| compound | space group | system | functional | remark | surface energy per unit area [J/m²] |
|---|---|---|---|---|---|
| rhombohedral ScMgS2 | R-3m, #166 | (11-20)-oriented surface, 5.4 Å film | mBEEF | doubtful: it includes the strain energy of another functional's geometry | 0.99 |
| hexagonal Al3AuRh2Zr3 | P-62m, #189 | (10-10)-oriented surface, 12.5 Å film | PET-MAD-S 1.6 (machine-learned potential) | - | 2.10 |
| monoclinic AgPt2Ru3 | Cm, #8 | (010)-oriented surface, 4.1 Å film | mBEEF | doubtful: it includes the strain energy of another functional's geometry | 2.14 |
| hexagonal HfGe2 | P6222, #180 | (0001)-oriented surface, 16.3 Å film | r2SCAN+SOC | doubtful: it includes the strain energy of another functional's geometry | 1.68 |
| monoclinic ordered Mg0.25Cd0.75Te | Cm, #8 | (010)-oriented surface, 4.6 Å film | hybrid DFT (HSE06) | - | 0.20 |
| monoclinic AuCsSe3 | C2/c, #15 | (001)-oriented surface, 10.6 Å film | HISS | doubtful: it includes the strain energy of another functional's geometry | 0.08 |
| ScAgZn2 | F-43m | (110) surface, 6.8 Å film | DFT (r2SCAN) | - | 1.23 |
| PtPdAgB | R3m | (11-20) surface, 7.7 Å film | PET-OMAD-S (machine-learned potential) | - | 1.54 |
| tetragonal InLaO | P4/nmm, #129 | (100)-oriented surface, 6.1 Å film | GAM | doubtful: it includes the strain energy of another functional's geometry | 0.61 |
| tetragonal BiLa2Te | I41/amd, #141 | (101)-oriented surface, 11.6 Å film | DFT (r2SCAN) | - | 0.76 |
| tetragonal Cu2Y2Mg | P4/mbm, #127 | (100)-oriented surface, 3.8 Å film | hybrid DFT (HSE06) | doubtful: it includes the strain energy of another functional's geometry | 1.21 |
| orthorhombic Zn5Sc6Si | Cmmm, #65 | (010)-oriented surface, 21.0 Å film | HISS | doubtful: it includes the strain energy of another functional's geometry | 1.56 |
| tetragonal AlTaY | P4/nmm, #129 | (100)-oriented surface, 4.1 Å film | HSE12 | doubtful: it includes the strain energy of another functional's geometry | 1.66 |
| tetragonal Ga4CuAg | P4/mmm, #123 | (101)-oriented surface, 6.8 Å film | hybrid DFT (HSE06) | doubtful: it includes the strain energy of another functional's geometry | 0.78 |
| Ru2Co3Ni | P3m1 | (11-20) surface, 6.5 Å film | DFT (r2SCAN) | doubtful: it includes the strain energy of another functional's geometry | 2.58 |
| tetragonal Zn4BeS5 | I-4m2, #119 | (100)-oriented surface, 3.7 Å film | sX-LDA | doubtful: it includes the strain energy of another functional's geometry | 0.53 |